Q: What does DFT-r2SCAN give for Zr2TaRu5Si2 (space group P4/mbm, tetragonal)?
A: The elastic constant C11 is 368 GPa, the elastic constant C12 is 144 GPa, the elastic constant C13 is 198 GPa, the elastic constant C33 is 303 GPa, the elastic constant C44 is 130 GPa and the elastic constant C66 is 139 GPa.

Q: What does r2SCAN+rVV10 give for PbH4Se (space group Cmcm, orthorhombic)?
A: The in-plane electron effective mass is 0.22 m_e, the n-type DOS effective mass is 3.1 m_e, the N_C (300 K) is 1.4e+20 cm^-3, the energy of the next conduction band above the lowest one is 0.00 eV, the hole effective mass m_h* is 1.3 m_e and the hole effective mass parallel to the layers is 1.0 m_e.

Q: What does DFT-r2SCAN give for Sc4GaTe3 (space group P2/c, monoclinic)?
A: The partial DOS of Sc 3d states at E_F per eV and Sc atom is 0.63, the partial DOS of Ga 4s states at E_F per eV and Ga atom is 0.002, the partial DOS of Ga 4p states at E_F per eV and Ga atom is 0.10, the partial DOS of Te 5s states at E_F per eV and Te atom is 0.002 and the partial DOS of Te 5p states at E_F per eV and Te atom is 0.045.

Task: estimate the DFT-HSE06 result for CuGaSe2 (space group P3m1, trigonal).
Answer: calculated band gap 0.00 eV
In experiments on CuGaSe2 (chalcopyrite, I-42d), the band gap is 1.68 eV (300 K).

Task: estimate the DFT-r2SCAN result for CaCuAgGa2 (space group I-4m2, tetragonal).
Answer: volume per atom 19.1 Å³/atom

Task: estimate the DFT-r2SCAN result for TaRh2Cu (space group Fm-3m, cubic).
Answer: imaginary dielectric function ε_2 (interband only) at 0.5 eV 37, imaginary dielectric function ε_2 (interband only) at 0.75 eV 44, imaginary dielectric function ε_2 (interband only) at 1 eV 49, imaginary dielectric function ε_2 (interband only) at 1.25 eV 44, imaginary dielectric function ε_2 (interband only) at 1.5 eV 35 and imaginary dielectric function ε_2 (interband only) at 2 eV 12

Q: What does DFT-r2SCAN give for Zr4RhGa (space group I422, tetragonal)?
A: The partial DOS of Zr 4d states at E_F per eV and Zr atom is 0.78, the partial DOS of Rh 4d states at E_F per eV and Rh atom is 0.31, the partial DOS of Ga 4s states at E_F per eV and Ga atom is 0.032 and the partial DOS of Ga 4p states at E_F per eV and Ga atom is 0.18.

Task: estimate the DFT-HSE06 result for In2CrWO8 (space group Cmmm, orthorhombic).
Answer: calculated band gap 2.38 eV